DFT results

RPBE//rev-vdW-DF2 run on H abstraction from adsorbed SiHOC(CH3)(CHC(CH3)(O)), giving SiOC(CH3)(CHC(CH3)(O))* + H*, on Ir(100) (remark: the barrier may be far too high, as the top wasn't joined to the reactant; no saddle, as the path falls straight to the products) finished: maximum energy along the proposed reaction path, relative to the adsorbed reactant = 0.45 eV
rev-vdW-DF2 run on Br-transfer step from adsorbed BBr2 to the Mo(111) surface, BBr2* → BBr* + Br* (remark: this method missed its lab check; no saddle was found on the path; a reactant or product has no intact minimum; further bonds break past the saddle) finished: maximum energy along the proposed reaction path, relative to the adsorbed reactant = 0.00 eV
optB88-vdW//rev-vdW-DF2 run on the reaction Rh(CH2CHCH2)(CO)2* → Rh(CH2CHCH2)(CO)* + CO* on Si-terminated MnP-type RhSi(011) (axes b < a < c) precovered with 12.6 H per nm², 1.58 nm² cell (remark: the same calculation in rev-vdW-DF2 missed its lab check on clean surfaces' barriers; the layer rearranges into a higher form than its reference, and a lower one may exist; the surface itself rearranges; no saddle was found on the path) finished: maximum energy along the proposed reaction path, relative to the adsorbed reactant = 1.01 eV
r²SCAN+rVV10//rev-vdW-DF2 run on reaction Mo((CH3)3CN)(N(CH3)2)* → Mo(N(CH3)2)* + (CH3)3CN* on Mo/Si-terminated tetragonal MoSi2(110) (remark: the same calculation in rev-vdW-DF2 missed its lab check; no saddle, and the path may rise further) finished: maximum energy along the proposed reaction path, relative to the adsorbed reactant = 0.87 eV